We ran r2SCAN+rVV10 on Bi2S3 [R-3m] and found that its energy above hull is 33 meV/atom, its cohesive energy is 3.29 eV/atom, its density is 6.52 g/cm³ and its formation energy with spin-orbit coupling is -0.294 eV/atom. In experiments on Bi2S3 (Pnma), the cohesive energy is 2.89 eV per atom (heats of formation). In experiments on Bi2S3 (bismuthinite, Pnma), the density is 6.8 g/cm³ (specific gravity of mineral). In experiments on Bi2S3 (orthorhombic, Pnma), the formation enthalpy is -143.1 kJ/mol (298 K). When VCr₃AlS₈ [R3m] is calculated with r2SCAN, the rms displacement at 298 K (Al, c) is 0.078 Å, the rms displacement at 298 K (Al, perpendicular to c) is 0.081 Å, the rms displacement at 298 K (Cr, c) is 0.079 Å, the rms displacement at 298 K (Cr, perpendicular to c) is 0.079 Å, the rms displacement at 298 K (V, c) is 0.077 Å and the rms displacement at 298 K (V, perpendicular to c) is 0.093 Å.